Calculations on AuRhSnS3 in Cmcm with r2SCAN yield an imaginary dielectric function ε2 (interband only) at 0.5 eV of 19, an imaginary dielectric function ε2 (interband only) at 0.75 eV of 11, an imaginary dielectric function ε2 (interband only) at 1 eV of 9.0, an imaginary dielectric function ε2 (interband only) at 1.25 eV of 11, an imaginary dielectric function ε2 (interband only) at 1.5 eV of 15 and an imaginary dielectric function ε2 (interband only) at 2 eV of 14.

Calculations on tetragonal CePd2P2 in I4/mmm with r2SCAN yield an imaginary dielectric function ε2 (interband only) at 0.5 eV of 16, an imaginary dielectric function ε2 (interband only) at 0.75 eV of 22, an imaginary dielectric function ε2 (interband only) at 1 eV of 28, an imaginary dielectric function ε2 (interband only) at 1.25 eV of 26, an imaginary dielectric function ε2 (interband only) at 1.5 eV of 21 and an imaginary dielectric function ε2 (interband only) at 2 eV of 15.